Calculations on electrons as charge carriers in CsNbN2 (cesium niobium nitride) [Fd-3m, cubic] with HSE06 + SOC yield a Seebeck coefficient at 900 K (doping 1e+18 per cm³) of -610 μV/K, a Seebeck coefficient at 900 K (doping 1e+19 per cm³) of -414 μV/K, a Seebeck coefficient at 900 K (doping 1e+20 per cm³) of -229 μV/K and a Seebeck coefficient at 900 K (doping 1e+21 per cm³) of -114 μV/K.